compound; case; theory; remark; ¹¹⁵In quadrupolar coupling constant C_Q [MHz]
amorphous InGaZnO4 of low density (5.24 g/cm³); "In atom (bonded to 6 O; 3.47 Å from the defect) at an O vacancy holding one H (charge +1; as H on metal; the missing O was bonded to 1 In, 1 Ga and 1 Zn; nearest metals Ga at 1.6 Å, Zn at 2.1 Å, In at 2.5 Å, Zn at 3.0 Å and In at 3.6 Å)"; HSE06 on r2SCAN geometries; "such values missed their lab check, which had only other elements; a learned potential made the glass"; 204
amorphous In2O3 (a-In2O3); In atom (bonded to 6 O at 2.11 to 2.28 Å), defect-free, melt-quenched sample 2; LAK on r2SCAN geometries; "such values missed their lab check, which had only other elements; a learned potential made the glass"; 115